Ba2PbWO6 (I4/m); HSE06@PBE; calculated electronic band gap 3.25 eV